Task: estimate the DFT (PBEsol) result for LaMn4Al8 in I4/mmm (-2.25% biaxial strain in the (001) plane).
Answer: strain perpendicular to the (001) plane 0.928 %

Q: What does DFT (PBEsol) give for ordered In0.5Ga0.25Al0.25N in I-4, tetragonal (biaxially strained by +3% in the (001) plane)?
A: The strain perpendicular to the (001) plane is -3.989 %.

Q: What does DFT-LDA give for AgNaSe in P4/nmm, tetragonal (biaxially strained by +1.5% in the (001) plane)?
A: The strain perpendicular to the (001) plane is -1.379 %.

Task: estimate the DFT (PBEsol) result for ordered Zr0.5Ti0.5N in P4/mmm, tetragonal (biaxially strained by -0.8% in the (001) plane).
Answer: strain perpendicular to the (001) plane 0.287 %